First-principles data

At the DFT (r2SCAN) level, a silicon dopant on an arsenic site (next to 4 Al) in rhombohedral Al3GaAs2Sb2 (space group No. 160) (1 in 8) shows a lattice parameter along the a axis of 4.175 angstrom, a lattice constant c of 41.46 angstrom, an average nearest-neighbor distance at the 4-coordinate dopant site of 2.442 angstrom and a change in cell volume per atom of -0.208 %. According to HSE12s, a (110) slab of tetragonal CoPd3 intermetallic (space group No. 123) (3.8 Å film) (remark: doubtful) has a degree of spin polarisation around E_F of -31.61 %. According to vdW-DF2, a neutral oxygen vacancy (next to 1 Mn and 1 Nb) in trigonal Ba3MnNb2O9 (barium manganese niobate) (space group No. 164) (30-atom cell) has a computed maximum bandgap in the neighbourhood of the Fermi energy of 0.376 eV and a computed E_gap (HOMO-LUMO) of 0.000 eV. According to DFT (r2SCAN), I substituting for Te in Ga4SnSb2Te (space group I-42m) (1 in 4) has a lattice parameter along the a axis of 6.207 angstrom, a lattice constant c of 12.47 angstrom, an average nearest-neighbor distance at the 4-coordinate dopant site of 2.980 angstrom and a change in cell volume per atom of 2.176 %. At the hybrid DFT (HSE06) level, tetragonal Ti4CuBi2 intermetallic (space group No. 140) (remark: doubtful: it includes the strain energy of another functional's geometry) shows a formation energy per atom of -0.14 eV per atom. According to DFT (PBEsol), a neutral sulfur-on-arsenic antisite in tetragonal NpAsS (space group No. 129) (24-atom cell) has a DOS near E_F (about ±0.4 eV) of 1.719 states/eV per atom, a degree of spin polarisation around E_F of 86.55 % and a largest single-site spin moment (m_max) of 3.252 μB. According to r2SCAN+D3(BJ), an isolated sheet of monoclinic PtZrSe2Te2 (space group No. 8) (1 layer) has a formation energy per atom of -0.73 eV per atom. At the PET-OMat-S (machine-learned potential) level, the (110) surface of InSnBi (space group F-43m) (7.8 Å film) shows a surface energy of 0.21 J/m^2.